We ran r2SCAN meta-GGA on a GaN channel with an amorphous Mg<sub>0.8</sub>Zr<sub>0.2</sub>O<sub>1.2</sub> dielectric (remark: a learned potential made the glass) and found that its volumetric mass density of the gate dielectric is 3.57 g/cc and its ion-clamped dielectric constant of the insulator is 3.26. We ran r2SCAN meta-GGA on amorphous Si0.9Zr0.1O2 on 4H-SiC (remark: a learned potential made the glass) and found that its volumetric mass density of the gate dielectric is 2.47 g/cc and its ion-clamped dielectric constant of the insulator is 2.27. When a GaN channel with an amorphous Ti<sub>0.8</sub>Mg<sub>0.2</sub>O<sub>1.8</sub> dielectric is calculated with r2SCAN meta-GGA (remark: a learned potential made the glass), the volumetric mass density of the gate dielectric is 3.31 g/cc and the ion-clamped dielectric constant of the insulator is 4.33. When a 4H-SiC channel with an amorphous Al<sub>0.8</sub>Zr<sub>0.2</sub>O<sub>1.6</sub> dielectric is calculated with r2SCAN meta-GGA (remark: a learned potential made the glass), the volumetric mass density of the gate dielectric is 3.49 g/cc and the ion-clamped dielectric constant of the insulator is 3.03. When a GaN channel with an amorphous Al<sub>x</sub>B<sub>1−x</sub>N (x = 0.7) dielectric is calculated with r2SCAN meta-GGA (remark: a learned potential made the glass), the volumetric mass density of the gate dielectric is 2.64 g/cc and the ion-clamped dielectric constant of the insulator is 3.90. When a 4H-SiC channel with an amorphous Hf<sub>x</sub>Zr<sub>1−x</sub>O<sub>2</sub> (x = 0.9) dielectric is calculated with r2SCAN meta-GGA (remark: a learned potential made the glass), the volumetric mass density of the gate dielectric is 8.40 g/cc and the ion-clamped dielectric constant of the insulator is 4.05. We ran r2SCAN meta-GGA on a 4H-SiC channel with an amorphous Er<sub>2</sub>Si<sub>2</sub>O<sub>7</sub> dielectric (remark: a learned potential made the glass) and found that its volumetric mass density of the gate dielectric is 5.60 g/cc and its ion-clamped dielectric constant of the insulator is 2.96. When amorphous Al0.9Ta0.1O1.6 on GaN is calculated with r2SCAN meta-GGA (remark: a learned potential made the glass), the volumetric mass density of the gate dielectric is 3.60 g/cc and the ion-clamped dielectric constant of the insulator is 2.79. We ran r2SCAN meta-GGA on a GaN channel with an amorphous AlGaO<sub>3</sub> dielectric (remark: a learned potential made the glass) and found that its volumetric mass density of the gate dielectric is 3.89 g/cc and its ion-clamped dielectric constant of the insulator is 2.94. We ran r2SCAN meta-GGA on a GaN channel with an amorphous BScO<sub>3</sub> dielectric (remark: a learned potential made the glass) and found that its volumetric mass density of the gate dielectric is 2.60 g/cc and its ion-clamped dielectric constant of the insulator is 2.93. When a 4H-SiC channel with an amorphous Sc<sub>0.9</sub>Ca<sub>0.1</sub>O<sub>1.45</sub> dielectric is calculated with r2SCAN meta-GGA (remark: a learned potential made the glass), the volumetric mass density of the gate dielectric is 3.38 g/cc and the ion-clamped dielectric constant of the insulator is 3.85. We ran r2SCAN meta-GGA on a GaN channel with an amorphous Al<sub>2</sub>Sn<sub>2</sub>O<sub>7</sub> dielectric (remark: a learned potential made the glass) and found that its volumetric mass density of the gate dielectric is 4.81 g/cc and its ion-clamped dielectric constant of the insulator is 3.38. We ran r2SCAN meta-GGA on a GaN channel with an amorphous LaPO<sub>4</sub> dielectric (remark: a learned potential made the glass) and found that its volumetric mass density of the gate dielectric is 4.29 g/cc and its ion-clamped dielectric constant of the insulator is 3.01. We ran r2SCAN meta-GGA on a GaN channel with an amorphous Al<sub>0.9</sub>B<sub>0.1</sub>O<sub>0.91</sub>N<sub>0.39</sub> dielectric (remark: a learned potential made the glass) and found that its volumetric mass density of the gate dielectric is 2.78 g/cc and its ion-clamped dielectric constant of the insulator is 3.01. We ran r2SCAN meta-GGA on a 4H-SiC channel with an amorphous Hf<sub>0.9</sub>Al<sub>0.1</sub>O<sub>1.95</sub> dielectric (remark: a learned potential made the glass) and found that its volumetric mass density of the gate dielectric is 8.42 g/cc and its ion-clamped dielectric constant of the insulator is 4.00. We ran r2SCAN meta-GGA on a 4H-SiC channel with an amorphous BScO<sub>3</sub> dielectric (remark: a learned potential made the glass) and found that its volumetric mass density of the gate dielectric is 2.60 g/cc and its ion-clamped dielectric constant of the insulator is 2.93.